Simulation summary

- (001) rutile MgF2 surface in No. 136, t_film = 13.7 Å: PET-MAD-S 1.6 (machine-learned potential) surface energy γ 1.18 J/m2
- (001) rock-salt TiN surface in No. 225, t_film = 6.3 Å: WC (remark: doubtful: it includes the strain energy of another functional's geometry) surface energy γ 1.48 J/m2
- (010) ordered Zr0.25Ti1.75N surface in No. 38, t_film = 10.5 Å: revPBE (remark: doubtful: it includes the strain energy of another functional's geometry) surface energy γ 2.29 J/m2
- (001) TiWO4 surface in No. 113, t_film = 11.6 Å: DFT-PBEsol (remark: doubtful: it includes the strain energy of another functional's geometry) surface energy γ 1.67 J/m2
- (10-10) TaSiC2 surface in No. 186, t_film = 5.5 Å: DFT-PBEsol surface energy γ 1.90 J/m2
- (010) Fe2Ni3Al5 surface in No. 12, t_film = 7.9 Å: DFT-PBEsol (remark: doubtful) surface energy γ 2.22 J/m2
- V in Im-3m, (110) surface, 16.7 Å film: vdW-DF-C09 surface energy γ 3.03 J/m2 [measured: V (bcc, Im-3m): mean surface energy 2.5 J/m²]
- (11-20) In2GaSbAs2 surface in No. 156, t_film = 4.4 Å: PBE+D3(BJ) (remark: doubtful: it includes the strain energy of another functional's geometry) surface energy γ 0.53 J/m2